In₃Se [No. 166], I dopant on a Se site, site fraction 1/7
functional: LDA
density of states within about 0.4 eV of the Fermi energy: 0.412 states/eV per atom

TiCo₆Si₆ [No. 162], Sb dopant on a Si site (site 1 of 3), site fraction 1/18
functional: r2SCAN
density of states within about 0.4 eV of the Fermi energy: 0.516 states/eV per atom
spin polarization near the Fermi level: -3.98 %
maximum spin magnetic moment on a single atom: 0.495 μ_B

CaCu₈As₄ [No. 87], neutral vacant Cu site (11-fold site), 26 atoms/cell
functional: HSE06
density of states within about 0.4 eV of the Fermi energy: 0.258 states/eV per atom

Co5Pd3 [I4/mmm], Ni substituting for Co (next to 8 Co and 4 Pd), 5% Ni
functional: r2SCAN
density of states within about 0.4 eV of the Fermi energy: 0.856 states/eV per atom
spin polarization near the Fermi level: -69.45 %
maximum spin magnetic moment on a single atom: 2.113 μ_B

CaZn [No. 166], Ni dopant on a Zn site, site fraction 1/14
functional: PBEsol
density of states within about 0.4 eV of the Fermi energy: 0.755 states/eV per atom

ScTe [No. 194], Na dopant on a Sc site, site fraction 1/16
functional: BEEF-vdW
density of states within about 0.4 eV of the Fermi energy: 0.667 states/eV per atom

Mg3La4Zn [P4/mmm]
functional: PBEsol
density of states within about 0.4 eV of the Fermi energy: 0.998 states/eV per atom

TiCu3S4 [I-42m]
functional: HSEsol
density of states within about 0.4 eV of the Fermi energy: 0.589 states/eV per atom

BaPtSn₃ [No. 107], neutral vacant Pt site, 25 atoms/cell
functional: TM
density of states within about 0.4 eV of the Fermi energy: 0.374 states/eV per atom

Ba₂CaRuO₆ [No. 225]
functional: OFR2
remark: not the ground state
density of states within about 0.4 eV of the Fermi energy: 0.367 states/eV per atom
spin polarization near the Fermi level: 78.99 %
maximum spin magnetic moment on a single atom: 1.261 μ_B

SrRh₂P₂ [No. 139], S dopant on a P site, site fraction 1/10
functional: v2-sregTM
density of states within about 0.4 eV of the Fermi energy: 0.470 states/eV per atom

Ni₂Cu₃Al₃ [No. 189], neutral interstitial C atom, 24 atoms/cell
functional: r2SCAN+rVV10
density of states within about 0.4 eV of the Fermi energy: 0.343 states/eV per atom

VRuNiGa [No. 119]
functional: WC
density of states within about 0.4 eV of the Fermi energy: 0.799 states/eV per atom

AuCu₂ [No. 139]
functional: PBEsol
density of states within about 0.4 eV of the Fermi energy: 0.307 states/eV per atom

V13W3 [Amm2], Mo substituting for W (next to 12 V and 2 W), 1 in 6
functional: r2SCAN
density of states within about 0.4 eV of the Fermi energy: 1.363 states/eV per atom

Fe6Co3Pt4Ni3 [Cmmm], Al substituting for Fe (next to 2 Co, 4 Fe, 2 Ni and 4 Pt), 1 in 12
functional: HSEsol
density of states within about 0.4 eV of the Fermi energy: 0.281 states/eV per atom
spin polarization near the Fermi level: -42.34 %
cell spin magnetic moment: 54.86 μ_B
maximum spin magnetic moment on a single atom: 3.447 μ_B

MgHfNi₄ [No. 216], neutral Hf on the Mg site, 24 atoms/cell
functional: N12
density of states within about 0.4 eV of the Fermi energy: 0.740 states/eV per atom

Y₂IrIn [No. 123], neutral vacant In site, 32 atoms/cell
functional: r2SCAN+SOC
density of states within about 0.4 eV of the Fermi energy: 0.527 states/eV per atom

Hf₃ZrC₃N [No. 8], neutral vacant N site (next to 3 Hf and 3 Zr), 48 atoms/cell
functional: r2SCAN
density of states within about 0.4 eV of the Fermi energy: 0.155 states/eV per atom

NbRuSi [No. 189]
functional: PBEsol
density of states within about 0.4 eV of the Fermi energy: 0.687 states/eV per atom

TiAg₂Al₉ [No. 123]
functional: HSE06
density of states within about 0.4 eV of the Fermi energy: 0.338 states/eV per atom

D019 Ti₃Sn [No. 194]
functional: r2SCAN
density of states within about 0.4 eV of the Fermi energy: 1.110 states/eV per atom

CaY2InN [P4/mmm], Hf substituting for Ca, 25% Hf
functional: r2SCAN
density of states within about 0.4 eV of the Fermi energy: 0.309 states/eV per atom

Mo₅Cr₃N₈ [No. 25]
functional: PBEsol
density of states within about 0.4 eV of the Fermi energy: 0.562 states/eV per atom